Simulation summary

Li2ZnSiTe4 (I-42m, #121), carriers: electrons | DFT-HSE06 | m_e* (HSE06, lightest direction) 0.28 m_e | largest principal electron effective mass (HSE06) 0.33 m_e | assured m*_DOS,e (HSE06) 0.41 m_e | n-type Fermi surface complexity factor N_v*K* from HSE06 2.1 | assured electron complexity factor (HSE06) 1.9 | minimum same-k energy spacing from the lowest conduction band to the next near the conduction band minimum in HSE06 0.80 eV
Zn3SbI3 (Pm, #6), carriers: both | DFT-HSE06 | m_e* (HSE06, lightest direction) 0.20 m_e | largest principal electron effective mass (HSE06) 0.27 m_e | density of states effective mass for electrons m_de with the HSE06 hybrid functional 0.22 m_e | assured m*_DOS,e (HSE06) 0.22 m_e | n-type Fermi surface complexity factor N_v*K* from HSE06 0.9 | assured electron complexity factor (HSE06) 0.9